With TASK, we obtain for Mg on Hf's site near the interface of monoclinic HfO2(001) on amorphous SiO2 (site bonded to 7 O atoms, 1.2 Å on the monoclinic HfO$_2$ side of interface 2) (remark: one site in one model; the same calculation in HSE06 missed its lab check) a -1/-2 transition energy with respect to the valence-band top of monoclinic HfO$_2$ of 1.10 eV.